Calculated properties

crystal	symmetry	functional	remark	mean electron effective mass [m_e]
Cs4H4SeS3	Cm	r²SCAN	-	0.41
GaAl2As2Sb	I-4m2	LDA	doubtful	0.08
scandium indium fluoride (Sc2InF7)	Cmmm	r²SCAN	-	2.49
Pb3Sc4O9	R-3	GGA-PBEsol	doubtful	0.41
Ba4N2FCl	R-3m	GGA-PBEsol	-	0.58
CAS2	P-3	r2SCAN+rVV10	-	0.47
calcium manganese fluoride (CaMnF6)	R-3m	r2SCAN+rVV10	doubtful	2.86
indium hafnium oxide (In2HfO5)	Cmcm	r²SCAN	-	0.34
CsRb2LuI6	R3	rev-vdW-DF2	-	0.39
GaAl4BN6	Cm	PBEsol+D3(BJ)	-	0.32
Sr-Mg-Bi compound Sr2MgBi2	Cmc21	GGA-PBEsol	-	0.05
LiHfNO	Pmmn	r²SCAN	-	0.60
CsKPdI2Cl2	P2/m	TM	-	0.51
YHI2	P63/mmc	SCAN+rVV10	-	0.76
magnesium cadmium mercury telluride (MgCdHg2Te4)	Pm	r2SCAN+D3(BJ)-ATM	-	0.07
InGaAl4N6	Cm	GGA-PBEsol	-	0.25